formula  symmetry  system  method  remark  result
RuK$_2$F$_6$  P$\bar{3}$m1  -  GAM  -  formation energy -2.35 eV per atom
In$_2$PAs  P3m1  -  PET-MAD-S 1.6 (machine-learned potential)  -  bulk modulus 60 GPa
IrZnBr$_6$  R$\bar{3}$  -  SevenNet-l3i5 (machine-learned potential)  without LO-TO splitting  highest zone-center phonon 216 cm⁻¹
Co$_6$Zr$_2$B  Fm$\bar{3}$m  -  DFT (r2SCAN)  -  density of states within about 0.2 eV of the Fermi level 0.324 states/eV per atom; spin polarisation near the Fermi level -81.74 %; largest spin moment on one atom 0.735 μB
OsAl2B2  P4/mbm  -  DFT (r2SCAN)  -  density 8.495 g/cm³; mean distance to the nearest neighbour 2.079 Å; lattice constant a 5.730 Å; lattice constant c 3.165 Å; mean distance from the Os site to its 4 nearest neighbours 2.339 Å
AlCuZr  P$\bar{6}$2m  -  OFR2  -  volume 16.2 Å³ per atom
Ga$_4$InP$_4$Sb  Imm2  +2% (001) biaxial strain  DFT (r2SCAN)  -  energy relative to the unstrained cell 6.764 meV/atom; mean in-plane stress, positive in tension 2.345 GPa
InZnPd$_4$Sc$_2$  C2/m  chemically ordered, C2/m  DFT (r2SCAN)  -  volume 16.7 Å³ per atom
USi$_3$ (uranium trisilicide)  Pm$\bar{3}$m  -  rVV10  -  elastic constant C44 106.0 GPa; Poisson's ratio (Hill average) 0.198; longitudinal speed of sound in a polycrystal 5.536 km/s; transverse speed of sound in a polycrystal 3.399 km/s; elastic Debye temperature 437.4 K
InFe$_7$N$_2$  P4/mmm  -  SOGGA  -  volume 10.5 Å³ per atom
Pt$_2$VSSe$_5$  Cm  -  PBEsol+DMFT  -  largest lasting moment of a d shell in the paramagnet 1.180 μB; largest instantaneous moment of a d shell 2.036 μB; mass enhancement of the quasiparticles 2.756
SnMnTl$_4$F$_{12}$  R$\bar{3}$m  -0.5% (0001) biaxial strain  DFT (r2SCAN)  -  computed band gap 2.79 eV
CO$_2$ (carbon dioxide)  R$\bar{3}$c  external pressure of 1 GPa  HSE06+D3  -  computed smallest direct gap 8.577 eV
Mo4CuPt2Ni  Amm2  -  MACE-MPA-0 (machine-learned potential)  -  lowest optical phonon at the zone centre (negative if imaginary) 65.93 cm⁻¹
Al$_8$Ag$_2$Ni$_2$W$_3$Ru  Fmmm  -  DFT (r2SCAN)  -  density of states within about 0.4 eV of the Fermi level 0.416 states/eV per atom; shear modulus (Hill average) 72.97 GPa; Young's modulus (Hill average) 190.9 GPa; Poisson's ratio (Hill average) 0.308; longitudinal speed of sound in a polycrystal 5.497 km/s; transverse speed of sound in a polycrystal 2.897 km/s
V$_3$PO$_7$  R3m  parallel spin configuration  LDA+U  -  largest spin moment on one atom 1.496 μB
PtTiZr$_2$S$_8$  P2/m  uniaxially strained by +2.4% along [010]  HSE06+D3  -  computed band gap 1.24 eV
LuC$_2$ (lutetium dicarbide)  C2/m  -  DFT (r2SCAN)  -  density of states within about 0.2 eV of the Fermi level 0.086 states/eV per atom; shear modulus (Hill average) 68.90 GPa; Young's modulus (Hill average) 175.8 GPa; Poisson's ratio (Hill average) 0.276; longitudinal speed of sound in a polycrystal 4.969 km/s; transverse speed of sound in a polycrystal 2.766 km/s
CTe$_2$ (carbon ditelluride)  Pbcn  -  rev-vdW-DF2  -  volume 33.5 Å³ per atom
MoZr$_5$Si$_4$  P4/m  -  mBEEF  -  density of states within about 0.2 eV of the Fermi level 0.467 states/eV per atom
RbKMg2BiSb  No. 39  -  AM05  doubtful: it includes the strain energy of another functional's geometry  formation energy -0.55 eV per atom
Heusler MnCo2Si  Fm-3m  +2% biaxial strain in the (111) plane, other dimensions held  PBEsol+DMFT  -  largest lasting moment of a d shell in the paramagnet 3.358 μB; largest instantaneous moment of a d shell 3.547 μB
ordered Mg0.4Hg0.6Se0.2S0.2Te0.6  No. 20  -  TPSSh  -  computed band gap 0.90 eV
NiVBaP$_2$  I$\bar{4}$m2  -2% (001) biaxial strain  DFT (PBEsol)  -  density of states within about 0.2 eV of the Fermi level 0.538 states/eV per atom; spin polarisation near the Fermi level 47.96 %; largest spin moment on one atom 0.898 μB; magnetocrystalline anisotropy (positive for an easy axis) -0.004 meV/atom; magnetocrystalline anisotropy per volume (positive for an easy axis) -0.035 MJ/m³; orbital moment of the most magnetic element -0.003 μB